First-principles data

AlZn2CuSr (#44) / r2SCAN meta-GGA / energy of formation: -0.2 eV/atom
Ga2PtMgCa (#44) / r2SCAN meta-GGA / reflectance (450 nm): 54 % / reflectance (550 nm): 62 % / reflectance (633 nm): 64 % / reflectance (650 nm): 63 %
Hf3O3N2 (#36) / r2SCAN meta-GGA / energy above hull: 89 meV/atom / cohesive energy: 7.55 eV/atom / density: 9.07 g/cm³ / formation energy with spin-orbit coupling: -2.895 eV/atom
ZrHfSrBaO6 (#216) / r2SCAN meta-GGA / nearest neighbours (Hf–O): 2.07 Å / nearest neighbours (Zr–O): 2.09 Å / nearest neighbours (Ba–O): 2.94 Å / nearest neighbours (Sr–O): 2.94 Å